{"compound": "niobium oxide (Nb₂O₃)", "space_group": "C2/c", "method": "r²SCAN", "cell parameter a [Å]": 9.343, "unit cell dimension b [Å]": 5.236, "unit-cell edge length c [Å]": 5.179, "theoretical density [g/cm³]": 6.874, "mean distance to the closest neighbouring atom [Å]": 2.073, "cell angle beta (conventional cell) [degrees]": 116.9}